orthorhombic perovskite BiInO3 (space group Pna21) was studied in DFT-HSE06, where its theoretical electronic band gap equals 4.2 eV.
ScIrRh2 (space group P4/mmm) was studied in DFT-r2SCAN, where its theoretical electronic band gap equals 0.0 eV.
Li7TaO6 (space group R3) (+1% biaxial strain in the (10-10) plane) was studied in DFT-HSE06, where its theoretical electronic band gap equals 6.1 eV.
Within DFT-HSE06, trigonal CsCdInCl6 (space group P312) is found to have a theoretical electronic band gap of 5.1 eV.